Relaxed structures from a DFT study of interstitial O near the interface of amorphous Al2O3 on amorphous InGaZnO4

They can include metastable forms and reference structures, such as a clean host or a free molecule. Learned potentials proposed many of the starting structures, and made any amorphous part.

A periodic cell (Al52Ga20In20O159Zn20), relaxed in r2SCAN:
271
Lattice="11 0 0 0 11 0 0 0 25.6374" pbc="T T T"
O 7.596 9.473 0.22
O 0.332 9.909 0.29
Ga 8.323 3.86 0.398
In 2.624 3.936 0.502
Zn 6.947 0.242 0.654
Zn 3.597 0.531 0.682
O 5.742 7.188 0.686
Ga 5.72 5.305 1.101
In 3.607 7.508 1.069
O 1.423 7.71 1.144
In 9.434 9.101 1.07
O 5.889 3.23 1.173
O 8.977 5.414 1.193
In 10.98 6.159 1.216
O 3.867 5.384 1.317
O 3.124 2.193 1.643
O 9.116 2.708 1.62
O 3.381 9.795 1.579
Zn 0.022 2.898 1.661
O 0.443 0.986 1.772
Zn 1.512 9.605 1.881
O 0.957 4.474 2.199
O 5.835 0.283 2.324
O 8.837 10.612 2.474
Ga 5.828 2.112 2.571
O 9.681 7.589 2.572
O 6.405 5.54 2.894
Ga 10.41 0.299 3.116
Zn 8.477 5.866 3.055
O 4.31 7.687 3.089
Ga 2.867 2.019 3.438
Zn 8.871 2.874 3.527
O 0.448 9.737 3.527
In 4.316 9.867 3.472
O 1.063 6.715 3.722
O 7.19 2.064 3.817
O 4.62 2.672 3.89
Zn 5.002 4.68 4
Ga 1.353 4.867 3.989
Ga 10.768 8.002 4.01
O 2.946 0.344 4.128
In 7.415 10.911 4.135
O 9.383 4.53 4.302
Zn 2.891 7.112 4.274
In 6.044 7.305 4.298
O 1.655 2.992 4.372
O 6.072 9.368 4.429
O 10.122 1.461 4.509
O 3.217 5.181 4.577
O 7.951 6.866 4.997
O 2.99 8.825 5.131
Zn 1.662 10.206 5.054
Ga 5.703 2.396 5.518
O 6.182 4.197 5.55
O 8.79 10.053 5.498
Zn 0.109 2.952 5.657
O 10.67 8.117 5.81
O 6.572 0.861 5.932
O 0.851 4.894 5.901
In 8.282 4.956 5.995
O 5.073 6.81 6.128
In 2.784 4.023 6.385
In 9.781 0.538 6.522
O 4.123 2.304 6.587
In 8.676 8.228 6.619
O 0.841 10.738 6.729
Zn 0.283 6.507 6.756
In 3.881 8.27 6.947
O 9.694 2.63 7.029
Zn 2.713 0.914 7.122
O 1.471 2.511 7.176
O 4.131 10.378 7.316
Zn 5.641 5.375 7.381
O 9.399 6.277 7.402
O 1.749 7.651 7.604
In 6.337 10.803 7.67
O 7.41 4.423 7.82
O 7.017 8.788 7.789
Ga 0.798 9.258 7.867
O 3.985 4.493 8.029
O 8.415 0.397 8.158
In 8.062 2.54 8.52
O 6.051 1.863 8.633
Ga 4.388 2.698 8.556
O 10.096 9.014 8.583
In 0.223 3.035 8.799
Zn 8.524 5.499 9.047
O 3.305 1.15 9.119
O 4.179 8.304 9.056
Ga 3.853 10.197 9.225
O 5.905 6.097 9.269
O 1.928 9.737 9.329
O 10.925 1.081 9.481
O 9.422 3.794 9.649
Zn 2.229 7.583 9.575
In 6.291 8.131 9.656
O 5.679 10.374 9.807
O 1.676 3.882 9.995
In 9.327 10.94 10.026
Zn 1.614 0.489 10.097
Ga 9.967 7.889 10.107
O 8.295 7.062 10.219
Ga 4.667 5.267 10.329
O 4.517 3.4 10.378
O 0.46 6.901 10.353
Zn 6.074 1.254 10.544
O 8.024 1.515 10.58
O 3.174 6.386 10.752
Ga 2.857 2.984 11.182
O 9.738 9.351 11.277
In 1.18 5.308 11.584
O 2.143 1.378 11.676
In 9.157 2.848 11.724
O 3.367 9.35 11.794
O 5.877 8.465 11.944
O 5.408 5.912 12.007
Zn 7.497 6.276 11.961
Ga 4.202 7.493 11.953
O 5.18 1.206 12.219
O 10.931 3.666 12.244
O 8.08 4.53 12.373
Zn 4.983 10.309 12.374
O 2.811 4.212 12.523
O 10.08 1.037 12.706
Ga 0.899 1.25 13.01
Ga 9.774 8.928 13.08
O 8.28 7.739 13.197
Ga 2.265 9.109 13.289
Zn 4.322 4.881 13.416
O 0.521 8.269 13.388
O 3.232 7.349 13.482
O 0.564 5.609 13.616
Ga 5.904 2.023 13.66
O 7.76 2.174 13.726
Ga 6.67 8.424 13.755
O 1.497 10.736 13.876
O 5.842 3.825 14.006
Al 0.036 3.992 14.038
Al 7.719 4.055 14.034
O 6.228 10.179 14.043
O 0.945 2.495 14.31
Al 0.623 6.979 14.624
O 9.452 9.93 14.565
In 9.285 1.064 14.755
O 9.405 3.806 14.813
O 7.436 5.576 15.011
O 3.09 9.23 15.077
O 5.709 7.597 15.2
O 5.288 1.436 15.341
O 4.099 5.688 15.32
Al 3.62 7.503 15.3
O 10.177 7.236 15.581
Al 1.912 10.43 15.618
Al 6.161 10.921 15.649
O 1.95 6.774 15.722
O 3.037 3.396 15.798
Al 5.799 5.668 15.806
O 0.637 4.269 16.046
Al 8.617 6.483 16.023
Al 9.793 8.974 16.032
Al 1.366 2.519 16.055
Al 2.422 5.045 16.062
O 7.802 0.309 16.194
O 2.187 0.991 16.282
O 8.152 8.237 16.337
O 0.43 9.663 16.348
O 10.498 1.879 16.438
Al 4.562 2.749 16.369
Al 9.787 3.574 16.641
O 5.714 4.081 16.76
O 5.502 9.744 16.771
Al 6.471 8.198 16.904
O 8.05 2.807 17.212
O 8.9 5.144 17.173
O 6.621 6.365 17.348
O 3.938 7.654 17.264
Al 7.25 4.314 17.613
O 2.694 10.161 17.666
Al 7.879 1.151 17.751
O 2.503 5.204 17.837
Al 4.153 9.304 17.816
O 4.235 1.896 17.862
O 1.504 2.589 18.041
Al 2.577 1.045 18.111
Al 0.952 9.591 18.06
Al 2.712 6.872 18.315
O 10.292 3.524 18.483
O 1.364 7.96 18.54
O 6.455 0.543 18.614
Al 10.853 1.803 18.643
Al 1.132 4.313 18.631
O 10.175 9.106 18.559
O 9.309 0.804 18.713
O 6.692 8.476 18.681
O 0.844 0.216 18.819
O 0.103 5.769 18.837
Al 7.181 6.778 19.128
Al 9.445 5.062 19.182
Al 10.68 7.453 19.247
O 7.46 4.723 19.327
O 8.921 6.845 19.301
Al 5.04 1.515 19.401
O 4.511 9.328 19.6
Al 6.352 9.952 19.735
Al 9.465 10.321 19.653
O 3.271 0.892 19.858
O 3.44 6.739 19.929
O 5.937 6.374 20.34
O 0.437 1.944 20.441
O 5.778 2.823 20.403
O 1.839 4.276 20.359
O 7.966 10.099 20.451
Al 0.966 0.228 20.707
Al 4.83 7.759 20.717
O 5.487 0.315 20.796
Al 6.148 4.603 20.776
O 9.822 4.799 20.912
O 2.049 9.775 20.858
Al 3.735 10.48 20.912
O 0.122 7.515 20.975
Al 2.945 5.489 21.061
O 10.428 10.408 21.089
O 8.161 1.921 21.266
O 6.169 8.768 21.448
Al 1.264 3.024 21.496
Al 6.452 1.575 21.715
O 4.371 4.626 21.674
Al 0.09 5.848 21.773
Al 1.667 8.202 21.773
O 3.607 8.232 22.005
Al 7.565 9.627 22.101
O 1.826 6.305 22.165
O 7.236 4.851 22.295
Al 9 4.394 22.423
O 0.995 0.507 22.534
O 2.687 2.495 22.514
O 8.744 2.53 22.453
O 0.388 3.997 22.669
O 3.866 10.953 22.738
O 6.9 0.088 22.942
Al 4.169 3.385 22.912
Al 10.611 10.275 22.875
O 9.045 9.13 22.995
O 5.687 2.458 23.086
O 9.8 6.009 23.063
Al 2.475 0.876 23.302
O 0.758 8.878 23.284
O 5.047 6.431 23.646
Al 4.15 7.889 23.629
Al 6.604 5.754 23.705
Al 5.33 10.795 23.743
Al 9.289 7.524 23.771
Al 8.886 1.823 24.088
O 7.599 7.17 24.187
O 10.073 0.534 24.288
O 5.35 9.105 24.273
O 9.386 3.635 24.397
Al 0.176 3.953 24.388
O 4.108 3.464 24.682
O 2.833 8.036 24.76
O 2.196 0.515 24.965
Al 5.769 2.645 25.005
Al 1.062 8.402 25.024
O 6.742 4.625 25.114
O 5.215 0.819 25.202
O 7.532 1.933 25.201
O 10.282 7.683 25.239
Al 6.573 8.214 25.206
O 1.048 5.18 25.252
O 0.681 2.58 25.37
Al 0.52 0.732 25.556

A periodic cell (Al52Ga20In20O159Zn20), relaxed in r2SCAN:
271
Lattice="11 0 0 0 11 0 0 0 25.6374" pbc="T T T"
O 7.58 9.407 0.265
O 0.388 9.956 0.316
In 2.57 3.898 0.392
Ga 8.35 3.899 0.381
Zn 6.96 0.209 0.646
O 5.728 7.082 0.627
Zn 3.595 0.542 0.706
O 5.87 3.207 1.148
Ga 5.685 5.222 1.089
In 3.605 7.45 1.077
In 9.457 9.147 1.096
O 8.964 5.464 1.181
O 1.45 7.738 1.19
O 3.829 5.32 1.286
In 10.985 6.196 1.251
O 3.125 2.213 1.624
O 9.07 2.742 1.636
Zn 10.974 2.972 1.574
O 3.407 9.79 1.565
O 0.438 1.071 1.754
Zn 1.541 9.628 1.903
O 0.891 4.507 2.242
O 5.854 0.285 2.328
O 8.844 10.663 2.465
Ga 5.832 2.115 2.565
O 9.676 7.623 2.608
O 6.387 5.519 2.885
Zn 8.472 5.882 3.045
Ga 10.423 0.359 3.092
O 4.313 7.678 3.08
Ga 2.858 2.047 3.412
Zn 8.857 2.902 3.533
O 0.444 9.786 3.531
In 4.328 9.874 3.455
O 7.177 2.084 3.833
O 1.054 6.751 3.768
O 4.617 2.681 3.879
Zn 4.981 4.685 3.994
Ga 1.336 4.889 4
Ga 10.767 8.05 4.032
O 2.949 0.361 4.086
In 7.409 10.919 4.121
O 9.367 4.554 4.311
Zn 2.886 7.136 4.276
In 6.035 7.298 4.291
O 1.682 3.012 4.398
O 6.077 9.363 4.417
O 10.123 1.491 4.509
O 3.207 5.206 4.586
O 7.938 6.878 5.002
Zn 1.679 10.249 5.044
O 2.999 8.854 5.124
Ga 5.703 2.401 5.502
O 8.783 10.06 5.482
O 6.161 4.211 5.559
Zn 0.107 2.964 5.653
O 10.67 8.156 5.84
O 6.558 0.858 5.924
O 0.838 4.898 5.913
In 8.263 4.971 5.994
O 5.074 6.827 6.134
In 2.781 4.021 6.372
In 9.775 0.548 6.495
O 4.124 2.307 6.588
In 8.658 8.241 6.609
Zn 0.271 6.516 6.746
O 0.839 10.754 6.723
In 3.874 8.281 6.943
O 9.698 2.633 7.035
Zn 2.707 0.925 7.13
O 1.47 2.517 7.181
O 4.124 10.388 7.321
Zn 5.628 5.376 7.372
O 9.386 6.297 7.403
O 1.747 7.655 7.599
In 6.324 10.815 7.666
O 7.405 4.427 7.821
O 7.013 8.806 7.795
Ga 0.787 9.258 7.839
O 3.974 4.498 8.032
O 8.41 0.406 8.134
In 8.061 2.545 8.512
Ga 4.386 2.703 8.548
O 6.049 1.867 8.633
O 10.092 9.032 8.589
In 0.22 3.041 8.794
Zn 8.517 5.505 9.042
O 3.3 1.16 9.13
O 4.17 8.312 9.058
Ga 3.842 10.204 9.224
O 5.898 6.103 9.264
O 1.915 9.743 9.316
O 10.914 1.104 9.521
O 9.418 3.802 9.65
Zn 2.219 7.593 9.57
In 6.28 8.136 9.649
O 5.666 10.381 9.818
O 1.674 3.875 10.002
In 9.322 10.925 9.985
Zn 1.605 0.487 10.101
Ga 9.963 7.888 10.097
O 8.288 7.066 10.219
Ga 4.655 5.271 10.315
O 4.519 3.403 10.375
O 0.455 6.9 10.356
Zn 6.075 1.264 10.541
O 8.026 1.505 10.574
O 3.163 6.39 10.752
Ga 2.862 2.973 11.178
O 9.735 9.355 11.265
In 1.186 5.302 11.578
O 2.144 1.371 11.687
In 9.159 2.846 11.706
O 3.356 9.356 11.796
Zn 7.49 6.27 11.95
Ga 4.192 7.496 11.95
O 5.864 8.474 11.946
O 5.401 5.918 12
O 5.176 1.217 12.217
O 10.924 3.671 12.246
Zn 4.984 10.318 12.346
O 8.082 4.529 12.379
O 2.816 4.202 12.522
O 10.078 1.058 12.726
Ga 0.898 1.254 13.018
Ga 9.768 8.925 13.056
O 8.273 7.74 13.194
Ga 2.261 9.12 13.291
Zn 4.324 4.885 13.407
O 0.518 8.268 13.383
O 3.228 7.357 13.486
O 0.594 5.593 13.627
Ga 5.897 2.031 13.658
O 7.75 2.179 13.74
Ga 6.663 8.437 13.74
O 1.477 10.734 13.892
O 5.838 3.832 14.014
Al 0.029 3.987 14.033
Al 7.716 4.054 14.037
O 6.233 10.193 14.041
O 0.938 2.497 14.326
O 9.454 9.939 14.536
Al 0.636 6.977 14.613
In 9.282 1.072 14.754
O 9.404 3.805 14.828
O 7.437 5.575 15.021
O 3.075 9.232 15.087
O 5.714 7.612 15.199
O 5.294 1.452 15.35
O 4.099 5.699 15.323
Al 3.618 7.511 15.301
O 10.18 7.228 15.556
Al 1.893 10.422 15.632
Al 6.165 10.936 15.644
O 1.948 6.781 15.732
O 3.038 3.398 15.81
Al 5.8 5.7 15.808
Al 8.621 6.489 16.014
Al 9.8 8.969 15.976
Al 1.37 2.52 16.066
O 0.634 4.265 16.077
Al 2.422 5.049 16.062
O 7.808 0.318 16.205
O 2.179 0.984 16.289
O 8.175 8.251 16.326
Al 4.57 2.764 16.378
O 0.406 9.661 16.377
O 10.488 1.873 16.467
Al 9.795 3.579 16.651
O 5.71 4.115 16.776
O 5.495 9.756 16.763
Al 6.499 8.242 16.899
O 8.91 5.159 17.183
O 8.039 2.816 17.257
O 6.634 6.418 17.341
O 3.939 7.665 17.277
Al 7.248 4.334 17.621
O 2.684 10.149 17.678
Al 7.882 1.147 17.77
O 2.5 5.21 17.836
Al 4.157 9.316 17.82
O 4.241 1.883 17.861
O 1.508 2.579 18.045
Al 2.574 1.032 18.112
Al 0.933 9.583 18.092
Al 2.704 6.877 18.309
O 10.291 3.526 18.491
O 6.456 0.498 18.613
Al 10.86 1.797 18.639
Al 1.14 4.303 18.631
O 1.35 7.948 18.557
O 6.774 8.55 18.676
O 10.19 9.116 18.663
O 0.851 0.217 18.833
O 9.296 0.819 18.776
O 0.117 5.754 18.919
Al 7.215 6.838 19.102
Al 9.456 5.091 19.172
O 7.459 4.829 19.317
O 8.947 6.864 19.333
Al 10.7 7.456 19.325
Al 5.054 1.42 19.374
O 4.533 9.358 19.615
Al 9.458 10.328 19.716
Al 6.379 9.963 19.798
O 3.312 0.862 19.851
O 3.423 6.743 19.925
O 5.854 3.01 20.02
O 1.872 4.22 20.319
O 5.903 6.476 20.257
O 0.423 1.928 20.449
O 7.156 2.547 20.579
O 7.964 10.225 20.578
Al 0.954 0.206 20.732
Al 6.013 4.784 20.713
Al 4.784 7.795 20.715
O 5.544 0.41 20.857
O 9.682 4.657 20.938
O 2.039 9.746 20.862
Al 3.722 10.468 20.948
Al 2.908 5.472 21.029
O 0.082 7.443 21.055
O 10.425 10.402 21.143
O 6.189 8.759 21.407
Al 1.322 2.981 21.484
O 4.361 4.553 21.548
Al 8.433 3.68 21.663
Al 1.64 8.155 21.819
Al 0.042 5.719 21.885
Al 6.731 1.355 21.968
O 3.611 8.223 22.025
O 7.116 4.771 22.171
O 1.845 6.276 22.157
Al 7.596 9.5 22.164
O 8.437 2.067 22.429
O 2.766 2.433 22.438
O 1.022 0.509 22.538
O 0.514 3.992 22.631
O 3.86 10.885 22.754
Al 4.22 3.338 22.862
Al 10.634 10.274 22.932
O 5.709 2.384 23.028
O 9.091 9.064 23.028
O 6.883 10.896 23.043
Al 2.504 0.873 23.305
O 10.089 5.988 23.328
O 0.792 8.888 23.326
O 5.101 6.34 23.511
Al 4.156 7.771 23.631
Al 6.672 5.679 23.666
Al 9.377 7.465 23.837
Al 5.28 10.676 23.799
Al 8.911 1.825 24.119
O 7.64 7.115 24.148
O 10.112 0.532 24.313
Al 0.041 4.17 24.298
O 5.348 8.986 24.286
O 9.379 3.526 24.472
O 4.14 3.44 24.623
O 2.843 7.945 24.763
O 2.217 0.572 24.969
Al 5.789 2.593 24.983
O 6.759 4.553 25.067
Al 1.088 8.41 25.068
O 5.186 0.771 25.191
O 7.506 1.825 25.193
Al 6.607 8.133 25.213
O 0.707 2.695 25.317
O 1.033 5.246 25.279
O 10.294 7.747 25.331
Al 0.545 0.806 25.55

A periodic cell (Al52Ga20In20O159Zn20, charge +1, net moment 1 μB), relaxed in r2SCAN:
271
Lattice="11 0 0 0 11 0 0 0 25.6374" pbc="T T T"
O 7.593 9.481 0.223
O 0.332 9.919 0.293
Ga 8.329 3.873 0.393
In 2.632 3.948 0.501
Zn 6.963 0.254 0.668
Zn 3.597 0.546 0.689
O 5.74 7.194 0.684
Ga 5.723 5.312 1.095
In 3.61 7.517 1.069
In 9.432 9.112 1.064
O 5.89 3.244 1.171
O 8.983 5.427 1.188
In 10.984 6.171 1.223
O 1.427 7.722 1.155
O 3.87 5.391 1.333
O 9.123 2.722 1.616
O 3.376 9.815 1.592
O 3.125 2.208 1.651
Zn 0.029 2.913 1.656
O 0.451 1.001 1.772
Zn 1.507 9.62 1.883
O 0.958 4.487 2.213
O 5.84 0.302 2.342
O 8.819 10.645 2.45
Ga 5.817 2.136 2.571
O 9.668 7.612 2.577
O 6.405 5.558 2.891
Zn 8.475 5.888 3.041
Ga 10.392 0.324 3.097
O 4.304 7.705 3.088
Ga 2.857 2.045 3.444
Zn 8.865 2.907 3.514
O 0.429 9.763 3.525
In 4.302 9.889 3.481
O 1.036 6.734 3.734
O 7.18 2.105 3.818
O 4.61 2.704 3.889
Zn 4.98 4.713 3.976
Ga 1.342 4.887 3.999
Ga 10.751 8.032 4.014
In 7.387 10.936 4.106
O 2.951 0.38 4.154
Zn 2.867 7.138 4.25
O 9.385 4.556 4.301
In 6.037 7.326 4.283
O 1.659 3.016 4.402
O 10.123 1.495 4.492
O 6.051 9.39 4.456
O 3.205 5.213 4.588
O 7.944 6.89 4.987
Zn 1.646 10.241 5.038
O 2.962 8.848 5.116
Ga 5.698 2.434 5.502
O 6.16 4.241 5.546
O 8.774 10.068 5.451
Zn 0.115 2.987 5.674
O 10.66 8.158 5.822
O 6.566 0.9 5.919
O 0.846 4.921 5.916
In 8.273 4.982 5.98
O 5.074 6.837 6.122
In 2.785 4.068 6.399
In 9.766 0.564 6.454
O 4.122 2.349 6.596
In 8.651 8.248 6.582
O 0.829 10.781 6.719
Zn 0.262 6.532 6.751
In 3.868 8.29 6.916
O 9.71 2.648 7.04
Zn 2.702 0.954 7.103
O 1.48 2.566 7.223
Zn 5.637 5.387 7.346
O 4.119 10.402 7.288
O 9.378 6.305 7.403
O 1.737 7.678 7.589
In 6.317 10.816 7.63
O 7.407 4.418 7.801
O 7.026 8.818 7.782
Ga 0.79 9.284 7.833
O 8.407 0.415 8.086
O 3.985 4.525 8.072
In 8.048 2.536 8.486
O 6.041 1.869 8.642
Ga 4.382 2.706 8.557
O 10.098 9.054 8.597
In 0.192 3.054 8.817
Zn 8.482 5.515 9.034
O 4.17 8.318 9.03
O 3.297 1.165 9.111
O 5.934 6.117 9.24
Ga 3.843 10.218 9.186
O 1.923 9.764 9.309
O 10.917 1.117 9.54
Zn 2.241 7.643 9.55
In 6.286 8.155 9.634
O 9.371 3.788 9.68
O 5.665 10.368 9.776
In 9.339 10.884 9.902
Zn 1.615 0.511 10.097
O 1.59 3.898 10.106
Ga 9.975 7.897 10.104
O 8.304 7.077 10.217
Ga 4.671 5.274 10.258
O 0.485 6.934 10.346
O 4.489 3.414 10.386
Zn 6.065 1.207 10.53
O 8.017 1.42 10.548
O 3.182 6.401 10.717
Ga 2.854 2.997 11.214
O 9.759 9.374 11.267
In 1.324 5.431 11.582
O 2.191 1.366 11.692
In 9.006 2.819 11.688
O 3.354 9.328 11.808
Zn 7.489 6.288 11.942
Ga 4.224 7.496 11.934
O 5.879 8.474 11.936
O 5.413 5.905 11.96
O 5.171 1.199 12.208
O 10.847 3.442 12.355
O 8.121 4.563 12.395
Zn 4.957 10.306 12.388
O 2.8 4.227 12.566
O 10.166 1.163 12.743
Ga 9.769 8.897 13.047
Ga 1.007 1.207 13.065
O 8.271 7.741 13.181
O 0.514 8.2 13.347
Ga 2.255 9.053 13.297
Zn 4.36 4.898 13.4
O 3.235 7.283 13.447
O 0.395 5.528 13.485
Ga 5.901 2.011 13.648
O 7.765 2.155 13.652
Ga 6.666 8.427 13.751
O 1.487 10.669 13.907
O 5.862 3.815 13.986
Al 7.724 4.052 14.039
O 6.217 10.179 14.044
Al 0.034 3.925 14.145
O 1.025 2.471 14.331
O 9.484 9.953 14.507
Al 0.57 6.884 14.555
In 9.279 1.092 14.784
O 9.379 3.715 14.852
O 7.451 5.566 15.011
O 3.085 9.173 15.064
O 5.72 7.586 15.194
O 5.307 1.439 15.339
O 4.121 5.665 15.324
Al 3.611 7.457 15.284
O 10.154 7.201 15.534
O 1.927 6.696 15.611
Al 1.931 10.376 15.664
Al 6.157 10.914 15.653
O 3.057 3.375 15.823
Al 5.819 5.668 15.815
O 0.64 4.26 15.978
Al 9.806 8.959 15.959
Al 1.396 2.495 16.084
Al 2.442 5.019 16.059
Al 8.598 6.476 16.058
O 7.806 0.301 16.188
O 2.202 0.96 16.286
O 8.172 8.256 16.322
O 10.518 1.865 16.448
Al 4.582 2.737 16.388
O 0.417 9.633 16.36
Al 9.761 3.533 16.683
O 5.732 4.077 16.765
O 5.493 9.728 16.766
Al 6.495 8.209 16.901
O 8.053 2.774 17.235
O 8.904 5.115 17.179
O 3.912 7.619 17.249
O 6.664 6.375 17.332
Al 7.259 4.284 17.634
O 2.684 10.117 17.639
Al 7.883 1.115 17.77
O 2.482 5.196 17.827
Al 4.149 9.267 17.816
O 4.246 1.871 17.867
O 1.514 2.583 18.036
Al 2.583 1.017 18.119
Al 0.934 9.565 18.082
Al 2.714 6.849 18.341
O 10.3 3.504 18.494
O 1.365 7.931 18.539
O 6.457 0.514 18.616
O 10.196 9.093 18.623
O 9.323 0.781 18.719
Al 10.865 1.783 18.66
Al 1.142 4.298 18.668
O 6.704 8.47 18.676
O 0.866 0.207 18.818
O 0.106 5.747 18.858
Al 7.19 6.775 19.135
Al 9.449 5.047 19.207
O 7.468 4.709 19.336
O 8.927 6.829 19.301
Al 10.687 7.435 19.272
Al 5.043 1.491 19.412
O 4.511 9.302 19.597
Al 6.353 9.932 19.749
Al 9.467 10.309 19.683
O 3.278 0.86 19.857
O 3.447 6.717 19.943
O 5.94 6.36 20.331
O 0.456 1.937 20.442
O 5.78 2.806 20.403
O 1.857 4.261 20.373
O 7.964 10.092 20.466
Al 0.977 0.219 20.719
Al 4.834 7.742 20.728
O 5.49 0.295 20.802
Al 6.148 4.589 20.784
O 9.826 4.786 20.931
O 2.045 9.759 20.859
Al 3.737 10.45 20.926
O 0.127 7.495 20.996
Al 2.954 5.477 21.086
O 10.431 10.42 21.109
O 8.164 1.914 21.268
O 6.176 8.752 21.445
Al 1.277 3.009 21.513
Al 6.457 1.558 21.721
O 4.385 4.616 21.681
Al 0.1 5.831 21.801
Al 1.665 8.195 21.789
O 3.612 8.241 22.005
Al 7.566 9.616 22.116
O 1.839 6.301 22.184
O 7.234 4.85 22.298
Al 8.991 4.391 22.439
O 1.007 0.51 22.54
O 2.703 2.486 22.518
O 8.745 2.526 22.455
O 0.413 4.001 22.678
O 3.872 10.944 22.746
O 6.902 0.081 22.95
Al 4.181 3.377 22.919
Al 10.615 10.279 22.89
O 9.051 9.127 23.005
O 5.694 2.447 23.092
O 9.803 6 23.081
Al 2.486 0.872 23.311
O 0.762 8.882 23.292
O 5.045 6.436 23.637
Al 4.151 7.896 23.633
Al 6.602 5.761 23.704
Al 9.293 7.521 23.779
Al 5.334 10.799 23.757
Al 8.889 1.823 24.091
O 7.599 7.175 24.187
O 10.079 0.539 24.293
O 5.352 9.106 24.275
O 9.389 3.638 24.392
Al 0.18 3.963 24.393
O 4.118 3.469 24.686
O 2.836 8.042 24.765
O 2.201 0.52 24.973
Al 5.776 2.646 25.009
Al 1.064 8.409 25.032
O 6.748 4.634 25.114
O 5.221 0.823 25.216
O 7.538 1.939 25.207
O 10.287 7.687 25.246
Al 6.575 8.219 25.209
O 1.052 5.189 25.262
O 0.686 2.589 25.372
Al 0.524 0.743 25.558
